First-principles data

Compound & Functional & Remark & Result \\
\hline
crystalline MoWC2 on amorphous ZrO2 with 2 O/nm² between them & r2SCAN & a learned potential made the glass; this method failed its lab check & effective work function of the metal on the dielectric 4.609 eV \\
Cu(111)/Ga4GeO8(20-1) & r2SCAN+rVV10 & this method failed a lab check: work of separation & work of interfacial separation 0.63 J m-2 \\